[r2SCAN+rVV10] Cr3VSe3S3 in P1 (remark: not the ground state; doubtful): CBM effective mass = 1.78 m₀